DFT results

antiperovskite MgCo3C (space group Pm-3m) | r²SCAN | absorption cross section per particle volume (C_abs/V) for a small sphere immersed in water, 400 to 700 nm: 19 μm²/μm³ | absorption cross section per particle volume (C_abs/V) for a small sphere immersed in water, 700 to 1350 nm: 4.3 μm²/μm³
Ni (space group Fm-3m) | r²SCAN | absorption cross section per particle volume (C_abs/V) for a small sphere immersed in water, 400 to 700 nm: 13 μm²/μm³ | absorption cross section per particle volume (C_abs/V) for a small sphere immersed in water, 700 to 1350 nm: 3.5 μm²/μm³
ZrPdCuAl (space group P-3m1) | r²SCAN | absorption cross section per particle volume (C_abs/V) for a small sphere immersed in water, 400 to 700 nm: 12 μm²/μm³ | absorption cross section per particle volume (C_abs/V) for a small sphere immersed in water, 700 to 1350 nm: 6.6 μm²/μm³
ScTiIr2 (space group P4/mmm) | r²SCAN | absorption cross section per particle volume (C_abs/V) for a small sphere immersed in water, 400 to 700 nm: 10 μm²/μm³ | absorption cross section per particle volume (C_abs/V) for a small sphere immersed in water, 700 to 1350 nm: 4.5 μm²/μm³
Li2Ag2Al (space group C2/m) | r²SCAN | absorption cross section per particle volume (C_abs/V) for a small sphere immersed in water, 400 to 700 nm: 48 μm²/μm³ | absorption cross section per particle volume (C_abs/V) for a small sphere immersed in water, 700 to 1350 nm: 2.8 μm²/μm³
TiPdCuZn (space group F-43m) | r²SCAN | absorption cross section per particle volume (C_abs/V) for a small sphere immersed in water, 400 to 700 nm: 15 μm²/μm³ | absorption cross section per particle volume (C_abs/V) for a small sphere immersed in water, 700 to 1350 nm: 6.3 μm²/μm³
Y5GeP4 (space group I4/m) | r²SCAN | absorption cross section per particle volume (C_abs/V) for a small sphere immersed in water, 400 to 700 nm: 16 μm²/μm³ | absorption cross section per particle volume (C_abs/V) for a small sphere immersed in water, 700 to 1350 nm: 9.7 μm²/μm³
SrCa2Pd3Pt6 (space group R-3m) | r²SCAN | absorption cross section per particle volume (C_abs/V) for a small sphere immersed in water, 400 to 700 nm: 19 μm²/μm³ | absorption cross section per particle volume (C_abs/V) for a small sphere immersed in water, 700 to 1350 nm: 4.3 μm²/μm³